First-principles data

## CoNiSi4 [P4/mmm], phosphorus dissolved at low concentration
LDA results
P solution enthalpy: 0.00 eV
enthalpy of dissolution per P atom at saturation: 0.50 eV
relaxation volume of the P solute: -0.2 Å^3